Simulation summary

Calculations on SrIrSn5 [P4/mmm, tetragonal] with DFT-r2SCAN yield a worst-axis resistivity scaling figure of merit ρ0 × λ of 26.2 ×10⁻¹⁶ Ω m².
With DFT-r2SCAN, we obtain for Ca4Cu2Ga3 [C2/m] a worst-axis resistivity scaling figure of merit ρ0 × λ of 28.8 ×10⁻¹⁶ Ω m².
Calculations on Ba2CaMg16 [R3m, rhombohedral] with DFT-r2SCAN yield a worst-axis resistivity scaling figure of merit ρ0 × λ of 25.5 ×10⁻¹⁶ Ω m².
Calculations on LaRh3SnB [Cmcm, orthorhombic] with DFT-r2SCAN yield a worst-axis resistivity scaling figure of merit ρ0 × λ of 45.3 ×10⁻¹⁶ Ω m².
Calculations on MgTa4Pt5 [P4/mmm, tetragonal] with DFT-r2SCAN yield a worst-axis resistivity scaling figure of merit ρ0 × λ of 30.1 ×10⁻¹⁶ Ω m².
With DFT-r2SCAN, we obtain for In2Al [I4/mcm, tetragonal] a worst-axis resistivity scaling figure of merit ρ0 × λ of 8.82 ×10⁻¹⁶ Ω m².
With DFT-r2SCAN, we obtain for Ca12MgCu5 [Immm, orthorhombic] a worst-axis resistivity scaling figure of merit ρ0 × λ of 26.4 ×10⁻¹⁶ Ω m².
With DFT-r2SCAN, we obtain for Ca3Ir2Ga2 [Pbcm, orthorhombic] a worst-axis resistivity scaling figure of merit ρ0 × λ of 56.9 ×10⁻¹⁶ Ω m².
With DFT-r2SCAN, we obtain for Pd3Pt3In2 [Pmmm, orthorhombic] a worst-axis resistivity scaling figure of merit ρ0 × λ of 12.5 ×10⁻¹⁶ Ω m².
Calculations on La4CoPdI2 [P2/m, monoclinic] with r2SCAN+rVV10 yield a worst-axis resistivity scaling figure of merit ρ0 × λ of 223 ×10⁻¹⁶ Ω m².
Calculations on Mg7Au2Ga [P3m1, trigonal] with DFT-r2SCAN yield a worst-axis resistivity scaling figure of merit ρ0 × λ of 17.5 ×10⁻¹⁶ Ω m².
With DFT-r2SCAN, we obtain for HoAu [Cmcm, orthorhombic] a worst-axis resistivity scaling figure of merit ρ0 × λ of 17.1 ×10⁻¹⁶ Ω m².